Computed values

perovskite-phase BaTiO3 with La occupying 2 of the Ba sites and Ga occupying 2 of the Ti sites in 8 formula units, 1 SQS cell, stress = 0; DFT (LDA) (remark: not checked against measurements); excess energy over a mechanical mixture of 0.75 perovskite BaTiO3 and 0.25 perovskite LaGaO3: 16.0 meV per formula unit